DFT results

* SrMnPF [P4/nmm], T/K = 600: DFT (r2SCAN) κ<sub>lat</sub> 3.9 W/m-K, lattice thermal conductivity κ<sub>l</sub> in the absence of isotopic disorder 3.9 W/m-K, κ<sub>lat</sub> (grain size 100 nm) 2.9 W/m-K, lattice heat diffusivity 1.8 mm²/s, heat capacity at constant volume (C<sub>v</sub>) 2.21 MJ/(m³ K), anharmonic linewidth/frequency (heat-capacity-weighted, %) 2.7
* Ba<sub>4</sub>GaSbO<sub>8</sub> [Cmmm], T/K = 300: DFT (r2SCAN) κ<sub>L</sub>,a 4.1 W/m-K, lattice thermal conductivity along [010] 3.6 W/m-K, c-axis phonon thermal conductivity k<sub>ph</sub> 4.0 W/m-K
* calcium antimonide (Ca<sub>3</sub>Sb<sub>2</sub>) [P-3m1], T/K = 300: r2SCAN+rVV10 κ<sub>lat</sub> 2.1 W/m-K, lattice thermal conductivity κ<sub>l</sub> in the absence of isotopic disorder 2.1 W/m-K, κ<sub>lat</sub> (grain size 100 nm) 1.5 W/m-K, lattice heat diffusivity 1.8 mm²/s, heat capacity at constant volume (C<sub>v</sub>) 1.19 MJ/(m³ K), anharmonic linewidth/frequency (heat-capacity-weighted, %) 3.7
* SrGa2P2 [R-3m], at 600 K: DFT (r2SCAN) κ<sub>lat</sub> 5.1 W/m-K, lattice thermal conductivity κ<sub>l</sub> in the absence of isotopic disorder 5.1 W/m-K, κ<sub>lat</sub> (grain size 100 nm) 3.8 W/m-K, lattice heat diffusivity 2.8 mm²/s, heat capacity at constant volume (C<sub>v</sub>) 1.81 MJ/(m³ K), anharmonic linewidth/frequency (heat-capacity-weighted, %) 2.4
* Li<sub>6</sub>Sr<sub>3</sub>Ta<sub>2</sub>O<sub>11</sub> [Pmma], T/K = 300: DFT (r2SCAN) κ<sub>L</sub>,a 2.5 W/m-K, lattice thermal conductivity along [010] 2.6 W/m-K, c-axis phonon thermal conductivity k<sub>ph</sub> 2.2 W/m-K
* orthorhombic vanadium pentoxide [Pmmn], T/K = 300: r2SCAN+rVV10 κ<sub>lat</sub> 6.9 W/m-K, lattice thermal conductivity κ<sub>l</sub> in the absence of isotopic disorder 6.9 W/m-K, κ<sub>lat</sub> (grain size 100 nm) 5.3 W/m-K, lattice heat diffusivity 2.9 mm²/s, heat capacity at constant volume (C<sub>v</sub>) 2.39 MJ/(m³ K), anharmonic linewidth/frequency (heat-capacity-weighted, %) 2.4 [experimental value: thermal conductivity = 4.4 W/(m K) (298 K)]
* IrTiBaO6 [P312, no. 149], at a temperature of 300 K: DFT (r2SCAN) κ<sub>lat</sub> 3.4 W/m-K, lattice thermal conductivity κ<sub>l</sub> in the absence of isotopic disorder 3.4 W/m-K, κ<sub>lat</sub> (grain size 100 nm) 2.6 W/m-K, lattice heat diffusivity 1.6 mm²/s, heat capacity at constant volume (C<sub>v</sub>) 2.14 MJ/(m³ K), anharmonic linewidth/frequency (heat-capacity-weighted, %) 3.0
* Ba<sub>2</sub>AgTaO<sub>6</sub> [Fm-3m], T/K = 600: DFT (r2SCAN) κ<sub>lat</sub> 2.4 W/m-K, lattice thermal conductivity κ<sub>l</sub> in the absence of isotopic disorder 2.4 W/m-K, κ<sub>lat</sub> (grain size 100 nm) 2.1 W/m-K, lattice heat diffusivity 0.85 mm²/s, heat capacity at constant volume (C<sub>v</sub>) 2.78 MJ/(m³ K), anharmonic linewidth/frequency (heat-capacity-weighted, %) 6.5